Computed values

AlFeB2O6 (R-3, #148) was studied in PBEsol (remark: not the ground state), where its bulk modulus equals 200 GPa.
Within PBEsol, Rh2PtIn (P4/mmm, #123) is found to have a bulk modulus of 225 GPa.
Within r²SCAN, MnNb (Pm-3m, #221) is found to have a bulk modulus of 233 GPa.
CdGa4Sb4Te (R3m) was studied in PET-OMat-S+D3(BJ) (machine-learned potential), where its bulk modulus equals 47 GPa.
LiZnH3 (R-3c) was studied in HISS, where its bulk modulus equals 27 GPa.
Within PET-OMat-S+D3(BJ) (machine-learned potential), SrIn2P2 (R-3m, #166) is found to have a bulk modulus of 55 GPa.
BaCa8As2P4 (P1, #1) was studied in MACE-MPA-0 (machine-learned potential), where its bulk modulus equals 40 GPa.
Pb3GeSe4 (R-3m, #166) was studied in PET-MAD-S 1.6 (machine-learned potential), where its bulk modulus equals 50 GPa.
Within PBEsol, CrMoNi10 (I4/mmm, #139) is found to have a bulk modulus of 238 GPa.
GeSnS2 (C2/m, #12) was studied in PET-OMat-S (machine-learned potential), where its bulk modulus equals 49 GPa.
Within PET-MAD-S 1.6 (machine-learned potential), K2CaCdBiSb (I212121, #24) is found to have a bulk modulus of 20 GPa.
Within HSEsol, In2AlNAs2 (P3m1) is found to have a bulk modulus of 83 GPa.
Within PET-OMat-S (machine-learned potential), K2RhO2F (P-3m1, #164) is found to have a bulk modulus of 82 GPa.
Within PET-OMAD-S+D3(BJ) (machine-learned potential), Na2AgP (Cmcm, #63) is found to have a bulk modulus of 40 GPa.
Within PBEsol, Au2Sn (I4/mmm, #139) is found to have a bulk modulus of 110 GPa.
Within PET-MAD-S 1.6 (machine-learned potential), Y2AgAl7 (P-4m2, #115) is found to have a bulk modulus of 75 GPa.
YZrIn4 (F-43m, #216) was studied in HSE06, where its bulk modulus equals 79 GPa.
Within PBEsol, CsLiTeBr6 (P312, #149) is found to have a bulk modulus of 11 GPa.
Within LDA, InAlSe2 (I4/mcm, #140) is found to have a bulk modulus of 39 GPa.
LuScCu2O2S2 (P4mm, #99) was studied in PBEsol+U+D3(BJ)-ATM, where its bulk modulus equals 114 GPa.
HfPdCuGa (F-43m, #216) was studied in MACE-MPA-0 (machine-learned potential), where its bulk modulus equals 138 GPa.
Sc4InAl2N7 (R3m, #160) was studied in PET-MAD-S 1.6 (machine-learned potential), where its bulk modulus equals 212 GPa.
Sr2AuSb (Fm-3m) was studied in LDA, where its bulk modulus equals 49 GPa.
K2CdSnBr6 (R3) was studied in r²SCAN, where its bulk modulus equals 24 GPa.
Ta2VGe6 (C222, #21) was studied in PBEsol, where its bulk modulus equals 160 GPa.
Within PBEsol, MgZn5Te2Se4 (Cm, #8) is found to have a bulk modulus of 55 GPa.
ZrFeRhGa (F-43m) was studied in HSEsol, where its bulk modulus equals 209 GPa.
In3Al3N2As4 (P3m1, #156) was studied in MACE-MPA-0 (machine-learned potential), where its bulk modulus equals 76 GPa.
Ga2S2Se (Imm2) was studied in PBEsol, where its bulk modulus equals 35 GPa.
Sr2OsO6 (P-3, #147) was studied in PBEsol, where its bulk modulus equals 92 GPa.
SrZrF6 (Fm-3m, #225) was studied in PBEsol, where its bulk modulus equals 51 GPa.
Ag2LaPtGa (I4mm) was studied in PBEsol, where its bulk modulus equals 101 GPa.